DFT results

At the HSE06 level, a platinum substitutional on silicon (Pt_Si) in α-quartz SiO2 (#154) (in its lowest form at each charge) (remark: the supercell may bias an open shell's anisotropy; not checked against measurements) shows a slope of the formation energy with tensile biaxial strain in the (001) plane (charge 0) of -53 meV/%, a slope of the formation energy with tensile strain under uniaxial stress along [100] (charge 0, minimum over orientations) of -47 meV/% and a slope of the formation energy with tensile strain under uniaxial stress along [100] (charge 0, maximum over orientations) of 13 meV/%.
At the r²SCAN level, W on In's site in InGaZnO4 (P2/m) (with its cations ordered, in its lowest form at each charge) (remark: the supercell may bias an open shell's anisotropy; not checked against measurements) shows a slope of the formation energy with tensile biaxial strain in the (001) plane (charge +1, Fermi level at the valence band top) of 90 meV/% and a slope of the formation energy with tensile strain under uniaxial stress along [100] (charge +1, Fermi level at the valence band top) of 1 meV/%.
According to r²SCAN, nitrogen in an interstitial position (N_i) in corundum (Al2O3) (in its lowest form at each charge) (remark: the supercell may bias an open shell's anisotropy; not checked against measurements) has a slope of the formation energy with tensile biaxial strain in the (001) plane (charge 0) of -306 meV/%, a slope of the formation energy with tensile strain under uniaxial stress along [100] (charge 0, minimum over orientations) of -185 meV/% and a slope of the formation energy with tensile strain under uniaxial stress along [100] (charge 0, maximum over orientations) of -66 meV/%.
At the r²SCAN level, Tc substituting for Hf in monoclinic hafnium(IV) oxide (ground-state structure at each charge state q) (remark: the supercell may bias an open shell's anisotropy; not checked against measurements) shows a slope of the formation energy with tensile biaxial strain in the (001) plane (charge +1, Fermi level at the valence band top) of 97 meV/% and a slope of the formation energy with tensile strain under uniaxial stress along [100] (charge +1, Fermi level at the valence band top) of 58 meV/%.
At the r²SCAN level, W on Hf's site next to interstitial H in HfZrO4 (Pc) (an ordered alloy, in its lowest form at each charge) (remark: the supercell may bias an open shell's anisotropy; not checked against measurements) shows a slope of the formation energy with tensile biaxial strain in the (001) plane (charge -1, Fermi level at the valence band top) of 13 meV/% and a slope of the formation energy with tensile strain under uniaxial stress along [100] (charge -1, Fermi level at the valence band top) of 39 meV/%.
At the r²SCAN level, an iridium substitutional on silicon (Ir_Si) in beta-Si3N4 (in its lowest form at each charge) (remark: the supercell may bias an open shell's anisotropy; not checked against measurements) shows a slope of the formation energy with tensile biaxial strain in the (001) plane (charge 0) of -165 meV/%, a slope of the formation energy with tensile strain under uniaxial stress along [100] (charge 0, minimum over orientations) of -180 meV/% and a slope of the formation energy with tensile strain under uniaxial stress along [100] (charge 0, maximum over orientations) of 31 meV/%.
At the r²SCAN level, a carbon substitutional on oxygen (C_O) in monoclinic Ga2O3 (in its lowest form at each charge) (remark: the supercell may bias an open shell's anisotropy; not checked against measurements) shows a slope of the formation energy with tensile biaxial strain in the (001) plane (charge -1, Fermi level at the valence band top) of -154 meV/% and a slope of the formation energy with tensile strain under uniaxial stress along [100] (charge -1, Fermi level at the valence band top) of -29 meV/%.
At the HSE06 level, a hafnium substitutional on magnesium (Hf_Mg) in periclase (MgO) (in its lowest form at each charge) (remark: the supercell may bias an open shell's anisotropy; not checked against measurements) shows a slope of the formation energy with tensile biaxial strain in the (001) plane (charge +1, Fermi level at the valence band top, minimum over orientations) of -154 meV/%, a slope of the formation energy with tensile biaxial strain in the (001) plane (charge +1, Fermi level at the valence band top, maximum over orientations) of -105 meV/%, a slope of the formation energy with tensile strain under uniaxial stress along [110] (charge +1, Fermi level at the valence band top, minimum over orientations) of -73 meV/% and a slope of the formation energy with tensile strain under uniaxial stress along [110] (charge +1, Fermi level at the valence band top, maximum over orientations) of -50 meV/%.
According to DD-r2SCAN, Bi on In's site in bixbyite In2O3 (Ia-3) (in its lowest form at each charge) (remark: the supercell may bias an open shell's anisotropy; not checked against measurements) has a slope of the formation energy with tensile biaxial strain in the (001) plane (charge +1, Fermi level at the valence band top, minimum over orientations) of -71 meV/%, a slope of the formation energy with tensile biaxial strain in the (001) plane (charge +1, Fermi level at the valence band top, maximum over orientations) of -68 meV/%, a slope of the formation energy with tensile strain under uniaxial stress along [110] (charge +1, Fermi level at the valence band top, minimum over orientations) of -29 meV/% and a slope of the formation energy with tensile strain under uniaxial stress along [110] (charge +1, Fermi level at the valence band top, maximum over orientations) of -17 meV/%.
According to HSE06, the magnesium–vacancy complex (Mg_Zr–V_O) in monoclinic ZrO2 (#14) (in its lowest form at each charge) (remark: the supercell may bias an open shell's anisotropy; not checked against measurements) has a slope of the formation energy with tensile biaxial strain in the (001) plane (charge -1, Fermi level at the valence band top) of -17 meV/% and a slope of the formation energy with tensile strain under uniaxial stress along [100] (charge -1, Fermi level at the valence band top) of -41 meV/%.